Calculated properties

With r2SCAN, we obtain for Mg₂Ni₅ZnB [No. 139] a volume of 11.6 Å3/atom. Calculations on 1T-LiVS₂ with PBE yield a mass per unit volume of 3.27 g/cm³, an energy above the convex hull of competing phases of 55 meV/atom, a cohesive energy of 4.40 eV per atom and a DOS(E_F) of 0.66 per eV per atom. Calculations on CrO(AsO₄) [No. 9] with r2SCAN yield a magnetization M of 0.00 μB/atom. With r2SCAN, we obtain for YPaPt₂ [No. 38] a magnetization M of 0.00 μB/atom. Calculations on LaOF [No. 131] with HSE06 yield a calculated minimum direct band gap of 5.48 eV, a mass per unit volume of 6.13 g/cm³ and an energy above the convex hull of competing phases of 124 meV/atom. As measured, LaOF (CaF2 type, Fm-3m) has a density of 6 g/cm³ (X-ray density from lattice constants, X-ray diffraction). With r2SCAN+U, we obtain for Ac₂NiCoO₆ [No. 164] a volume of 12.1 Å3/atom. With r2SCAN, we obtain for MoPdP₈ [No. 163] a magnetization M of 0.00 μB/atom. Calculations on RuBi4I2 [I4/m] with r2SCAN+rVV10 yield a calculated E_g of 0.65 eV.